We ran DFT (r2SCAN) on AgFe13Pr6 [I4/mcm] and found that its orbital-resolved DOS at EF for Pr 5d (eV⁻¹ per Pr atom) is 1.04, its orbital-resolved DOS at EF for Fe 3d (eV⁻¹ per Fe atom) is 0.54 and its orbital-resolved DOS at EF for Ag 4d (eV⁻¹ per Ag atom) is 0.047.
We ran DFT (r2SCAN) on LaPd6Zn [P4/mmm] and found that its orbital-resolved DOS at EF for La 5d (eV⁻¹ per La atom) is 0.53, its orbital-resolved DOS at EF for La 4f (eV⁻¹ per La atom) is 0.039, its orbital-resolved DOS at EF for Pd 4d (eV⁻¹ per Pd atom) is 0.68 and its orbital-resolved DOS at EF for Zn 3d (eV⁻¹ per Zn atom) is 0.011.
We ran DFT (r2SCAN) on Mn5Si3-type Y5Si3 and found that its orbital-resolved DOS at EF for Y 4d (eV⁻¹ per Y atom) is 0.71 and its orbital-resolved DOS at EF for Si 3p (eV⁻¹ per Si atom) is 0.075.
We ran DFT (r2SCAN) on Co2LaAsN [Cmcm] and found that its orbital-resolved DOS at EF for La 5d (eV⁻¹ per La atom) is 0.18, its orbital-resolved DOS at EF for La 4f (eV⁻¹ per La atom) is 0.080, its orbital-resolved DOS at EF for Co 3d (eV⁻¹ per Co atom) is 0.96, its orbital-resolved DOS at EF for As 4s (eV⁻¹ per As atom) is 0.016, its orbital-resolved DOS at EF for As 4p (eV⁻¹ per As atom) is 0.18 and its orbital-resolved DOS at EF for N 2p (eV⁻¹ per N atom) is 0.19.
We ran DFT (r2SCAN) on CuTi4O2 [Cmcm] and found that its orbital-resolved DOS at EF for Ti 3d (eV⁻¹ per Ti atom) is 0.85, its orbital-resolved DOS at EF for Cu 3d (eV⁻¹ per Cu atom) is 0.16 and its orbital-resolved DOS at EF for O 2p (eV⁻¹ per O atom) is 0.048.
We ran DFT (r2SCAN) on V2TlO6 [C2/m] and found that its orbital-resolved DOS at EF for Tl 6s (eV⁻¹ per Tl atom) is 1.30, its orbital-resolved DOS at EF for Tl 6p (eV⁻¹ per Tl atom) is 0.018, its orbital-resolved DOS at EF for V 3d (eV⁻¹ per V atom) is 0.56 and its orbital-resolved DOS at EF for O 2p (eV⁻¹ per O atom) is 0.13.
When Pt3MgCa3 [Cmcm] is calculated with DFT (r2SCAN), the orbital-resolved DOS at EF for Ca 3d (eV⁻¹ per Ca atom) is 0.26 and the orbital-resolved DOS at EF for Pt 5d (eV⁻¹ per Pt atom) is 0.16.
We ran DFT (r2SCAN) on CrW4Nb [P4/mmm] and found that its orbital-resolved DOS at EF for Nb 4d (eV⁻¹ per Nb atom) is 0.27, its orbital-resolved DOS at EF for W 5d (eV⁻¹ per W atom) is 0.32 and its orbital-resolved DOS at EF for Cr 3d (eV⁻¹ per Cr atom) is 0.62.
We ran DFT (r2SCAN) on AuAg2Mn [I-4m2] and found that its orbital-resolved DOS at EF for Mn 3d (eV⁻¹ per Mn atom) is 0.34, its orbital-resolved DOS at EF for Ag 4d (eV⁻¹ per Ag atom) is 0.040 and its orbital-resolved DOS at EF for Au 5d (eV⁻¹ per Au atom) is 0.067.
We ran DFT (r2SCAN) on In2PdMg7 [C2/c] and found that its orbital-resolved DOS at EF for Pd 4d (eV⁻¹ per Pd atom) is 0.061, its orbital-resolved DOS at EF for In 5s (eV⁻¹ per In atom) is 0.067 and its orbital-resolved DOS at EF for In 5p (eV⁻¹ per In atom) is 0.68.
We ran DFT (r2SCAN) on Co5Hf6 [Immm] and found that its orbital-resolved DOS at EF for Hf 5d (eV⁻¹ per Hf atom) is 0.56 and its orbital-resolved DOS at EF for Co 3d (eV⁻¹ per Co atom) is 0.23.
We ran DFT (r2SCAN) on Zn5Hf3 [Cmcm] and found that its orbital-resolved DOS at EF for Hf 5d (eV⁻¹ per Hf atom) is 1.06 and its orbital-resolved DOS at EF for Zn 3d (eV⁻¹ per Zn atom) is 0.019.
We ran DFT (r2SCAN) on Zr4Ta2Al3C3 [C2/c] and found that its orbital-resolved DOS at EF for Zr 4d (eV⁻¹ per Zr atom) is 0.46, its orbital-resolved DOS at EF for Ta 5d (eV⁻¹ per Ta atom) is 0.49, its orbital-resolved DOS at EF for Al 3p (eV⁻¹ per Al atom) is 0.14 and its orbital-resolved DOS at EF for C 2p (eV⁻¹ per C atom) is 0.039.
We ran DFT (r2SCAN) on AuTi5 [Cmmm] and found that its orbital-resolved DOS at EF for Ti 3d (eV⁻¹ per Ti atom) is 0.55 and its orbital-resolved DOS at EF for Au 5d (eV⁻¹ per Au atom) is 0.070.
We ran DFT (r2SCAN) on MnTi2 [Cmcm] and found that its orbital-resolved DOS at EF for Ti 3d (eV⁻¹ per Ti atom) is 0.66 and its orbital-resolved DOS at EF for Mn 3d (eV⁻¹ per Mn atom) is 0.65.
We ran DFT (r2SCAN) on La2Ru5Si4 [Fmmm] and found that its orbital-resolved DOS at EF for La 5d (eV⁻¹ per La atom) is 0.24, its orbital-resolved DOS at EF for La 4f (eV⁻¹ per La atom) is 0.028, its orbital-resolved DOS at EF for Ru 4d (eV⁻¹ per Ru atom) is 0.16 and its orbital-resolved DOS at EF for Si 3p (eV⁻¹ per Si atom) is 0.095.
When Ti2Sc2Ge2C [I4/mmm] is calculated with DFT (r2SCAN), the orbital-resolved DOS at EF for Sc 3d (eV⁻¹ per Sc atom) is 0.65, the orbital-resolved DOS at EF for Ti 3d (eV⁻¹ per Ti atom) is 0.94, the orbital-resolved DOS at EF for Ge 4s (eV⁻¹ per Ge atom) is 0.006, the orbital-resolved DOS at EF for Ge 4p (eV⁻¹ per Ge atom) is 0.096 and the orbital-resolved DOS at EF for C 2p (eV⁻¹ per C atom) is 0.063.
When Rh5Ni4 [I4/mmm] is calculated with DFT (r2SCAN), the orbital-resolved DOS at EF for Ni 3d (eV⁻¹ per Ni atom) is 0.87 and the orbital-resolved DOS at EF for Rh 4d (eV⁻¹ per Rh atom) is 0.90.
When Ga2Pd3Mg [P4/mmm] is calculated with DFT (r2SCAN), the orbital-resolved DOS at EF for Pd 4d (eV⁻¹ per Pd atom) is 0.23, the orbital-resolved DOS at EF for Ga 4s (eV⁻¹ per Ga atom) is 0.10 and the orbital-resolved DOS at EF for Ga 4p (eV⁻¹ per Ga atom) is 0.30.
When Cr2PtO6 [Pnnm] is calculated with r2SCAN+U, the orbital-resolved DOS at EF for Pt 5d (eV⁻¹ per Pt atom) is 0.20, the orbital-resolved DOS at EF for Cr 3d (eV⁻¹ per Cr atom) is 0.19 and the orbital-resolved DOS at EF for O 2p (eV⁻¹ per O atom) is 0.12.
We ran DFT (r2SCAN) on Y6GeSe5 [C2/m] and found that its orbital-resolved DOS at EF for Y 4d (eV⁻¹ per Y atom) is 0.67, its orbital-resolved DOS at EF for Ge 4s (eV⁻¹ per Ge atom) is 0.004, its orbital-resolved DOS at EF for Ge 4p (eV⁻¹ per Ge atom) is 0.094 and its orbital-resolved DOS at EF for Se 4p (eV⁻¹ per Se atom) is 0.069.
When Y5Cu3 [P4/mmm] is calculated with DFT (r2SCAN), the orbital-resolved DOS at EF for Y 4d (eV⁻¹ per Y atom) is 1.09 and the orbital-resolved DOS at EF for Cu 3d (eV⁻¹ per Cu atom) is 0.12.
When Sr4Pd [I4/mmm] is calculated with r2SCAN+rVV10, the orbital-resolved DOS at EF for Sr 4d (eV⁻¹ per Sr atom) is 0.65 and the orbital-resolved DOS at EF for Pd 4d (eV⁻¹ per Pd atom) is 0.045.
When Nb4SiC2 [Cmcm] is calculated with DFT (r2SCAN), the orbital-resolved DOS at EF for Nb 4d (eV⁻¹ per Nb atom) is 0.53, the orbital-resolved DOS at EF for Si 3p (eV⁻¹ per Si atom) is 0.082 and the orbital-resolved DOS at EF for C 2p (eV⁻¹ per C atom) is 0.077.